DFT results

| Formula | Symmetry | Case | Functional | Result | measured |
|---|---|---|---|---|---|
| tetragonal Ba<sub>2</sub>Ra<sub>3</sub>Ge<sub>3</sub> | I-42m | - | r2SCAN | formation enthalpy -0.53 eV atom⁻¹ | - |
| cubic BiBa<sub>2</sub>SbO<sub>6</sub> | Fm-3m | - | a calculation of effective masses (r2SCAN on HSE06's structure, without spin-orbit coupling) | average effective mass of holes with the r²SCAN functional 0.68 m0; electron effective mass for density of states calculations 0.86 m0; minimum directional electron effective mass 0.34 m0; effective electron mass m<sub>n</sub>* in the direction of largest mass 0.34 m0; energy separation to the next conduction band at the CBM 2.66 eV; hole density-of-states effective mass 2.61 m0 | - |
| cubic OsWV<sub>2</sub> | Fm-3m | - | PBEsol | resistivity ρ at 300 K 15.3 μΩ cm | - |
| rhombohedral InCN<sub>2</sub> | R-3m | - | r2SCAN | formation enthalpy 0.18 eV atom⁻¹ | - |
| rhombohedral Ti<sub>2</sub>DyLiO<sub>6</sub> | R3 | - | r2SCAN | hydrostatic piezoelectric charge coefficient 18.4 pC/N; lowest principal piezoelectric d coefficient (E ∥ polar axis) 0.0 pC/N; maximum shear-mode piezoelectric charge coefficient 150.4 pC/N; max. thickness-shear k² 61.3 % | - |
| orthorhombic Bi<sub>2</sub>La<sub>4</sub>S<sub>9</sub> | Pnma | - | r2SCAN+rVV10 | ε<sub>s</sub> 26.2 | - |
| orthorhombic CdNaAs | Pnma | - | HSE06 | total magnetic moment per atom 0.00 Bohr magnetons per atom | - |
| CaRhBeP2 | P4/nmm | - | a learned potential, which relaxed it where DFT didn't | relaxed volume (MLIP only) 16.57 Å3/atom; formation energy after relaxation with a machine-learned potential only -0.800 eV atom⁻¹; energy above hull (E<sub>hull</sub>) from relaxation with only a machine learning interatomic potential 126 meV/atom | - |
| monoclinic Ga<sub>4</sub>Te<sub>7</sub>Cl<sub>2</sub> | P2/m | - | r2SCAN+rVV10 | heavier-carrier mean m* 0.66 m0 | - |
| YLF (YLiF<sub>4</sub>) | - | temperature: 300 | Boltzmann equation in PET-MAD, on a structure that the potential relaxed and DFT didn't | MLIP-BTE ⟨κ<sub>lat</sub>⟩ at 300 K 5.62 W/m-K; maximum directional lattice thermal conductivity κ<sub>lat</sub> at T = 300 K (BTE with MLIP force constants) 6.48 W/m-K; lowest principal lattice thermal conductivity (LTC) at 300 K from a phonon BTE calculation with a machine learning potential (MLP) 5.20 W/m-K; ratio of maximum to minimum directional lattice thermal conductivity at 300 K from the Boltzmann transport equation with a machine learning interatomic potential 1.25; directionally averaged lattice thermal conductivity κ<sub>L</sub> of the isotopically pure crystal at 300 K from the phonon BTE with an ML potential 5.64 W/m-K; avg. phonon linewidth/frequency (300 K, BTE, ML potential) 2.1 % | thermal conductivity 6 W/(m K) (single crystal) |
| BaCdGeS4 | I-4 | - | r2SCAN, averaged at 300 K | average hole effective mass 1.05 m0 | - |
| tetragonal HgCuCsTe<sub>2</sub> | I-4m2 | - | r2SCAN | formation enthalpy -0.48 eV atom⁻¹ | - |
| Cs2Cu2TiSe4 | P42/mcm | - | HSE06 | theoretical VBM–CBM gap 2.25 eV | - |
| In2Sn3I2 | P-4m2 | - | r2SCAN+rVV10 | total magnetic moment per atom 0.00 Bohr magnetons per atom | - |
| orthorhombic Al<sub>2</sub>AcLaO<sub>6</sub> | Pmma | - | HSE06 | theoretical VBM–CBM gap 5.17 eV | - |
| rhombohedral V<sub>2</sub>Tl<sub>4</sub>O<sub>7</sub> | R-3m | - | r2SCAN | mean in-plane effective mass of holes m<sub>h</sub>* 0.48 m0 | - |
| tetragonal Pd<sub>2</sub>Ca<sub>2</sub>Ge | P4/mbm | - | r2SCAN | ρ 5.80 g/cm^3; E<sub>hull</sub> (compound itself excluded from the hull) 198 meV/atom; crystal binding energy relative to isolated atoms 3.87 eV atom⁻¹; total density of states (TDOS) at E<sub>F</sub> 0.52 per eV per atom | - |
| orthorhombic Be<sub>2</sub>LiF<sub>5</sub> | Ccc2 | - | r2SCAN | electronic dielectric constant 1.71 | - |
| NiAs-type TiS | - | - | r2SCAN+rVV10 | formation enthalpy -1.63 eV atom⁻¹ | formation enthalpy -271.96 kJ/mol (NiAs type, 298 K) |
| tetragonal Pb<sub>2</sub>CsCl<sub>4</sub>F | I4/mcm | - | r2SCAN+rVV10 | formation enthalpy -1.84 eV atom⁻¹ | - |
| Be(BF4)F | I212121 | - | r2SCAN+rVV10 | minimum optical phonon frequency at q = 0 -23 cm^-1; maximum zone-center phonon frequency with LO-TO splitting 1366 cm^-1 | - |
| tetragonal Ga<sub>3</sub>ZrSiTe | P4/nmm | - | r2SCAN | formation enthalpy -0.33 eV atom⁻¹ | - |
| monoclinic KRbSiS<sub>3</sub> | C2/m | - | HSE06 | theoretical VBM–CBM gap 3.85 eV | - |
| orthorhombic ZnAgCsS<sub>2</sub> | Cmme | - | r2SCAN+rVV10 | phonon mean free path at 50% cumulative lattice thermal conductivity at 300 K (BTE, r2SCAN) 6.6 nm; average lattice thermal conductivity κ<sub>L</sub> at 300 K without isotope scattering (Boltzmann transport equation, r2SCAN) 1.34 W/m-K; τ<sub>4ph</sub>⁻¹/τ<sub>tot</sub>⁻¹ for heat-carrying modes (r2SCAN-BTE, T = 300 K) 19 %; r2SCAN Boltzmann-transport lattice thermal conductivity κ<sub>l</sub> along the best-conducting direction at 300 K 1.99 W/m-K | - |